Calculated properties

| Compound | Case | Theory | Remark | Result |
|---|---|---|---|---|
| otherwise clean Si(001)-2×1 | band of the Si-H stretch of SiH bonded to three Si (one mode per cell) at the reacting site after the step SiH2* → SiH* + H* (bridging neighbouring atoms of two dimers in one row (Si and Ge)), 2.4 nm² cell | rev-vdW-DF2 | not checked against measurements; the product may have lower forms | IR intensity per cell from the dynamic dipole normal to the surface 8.4 km/mol |
| alpha-cristobalite SiO2(101) with mixed OSiMe3/OH termination (2.4 and 2.4 groups/nm², respectively) | band of the bend of OH bonded to Si (mixed with the rock of CH3 bonded to Si; Si-O stretch of OH bonded to Si; 2 modes per cell), cell area 1.6 nm² | PBEsol | not checked against measurements; one of several forms of this termination; less sure, as it couples to atoms that were held; rough, from few k-points | per-cell infrared absorption intensity summed over x and y in the surface plane 120 km/mol |